Calculations on the reaction Si-Si + HBr → Si-Br + H-Si of one molecule with one Si-Si bond in a-SiC:H (42 at.% H, Si40C44H60) (at one 2.31 Å bond picked as typical, with the attacked Si bonded to 1 H, 2 C and 1 Si, and the leaving Si to 2 C and 2 Si at angles of 103°, 113° and 114° to the bond, in the product) with r2SCAN+rVV10 (remark: the glass is a bond-switching model) yield a distance between the attacked and leaving Si atoms of 3.51 Å, a distance of the molecule's bromine atom from the attacked silicon atom of 2.20 Å, a distance d(Br–H) between the molecule's Br and the H being transferred of 3.07 Å and a Si(leaving)–H(transferred) distance of 1.46 Å.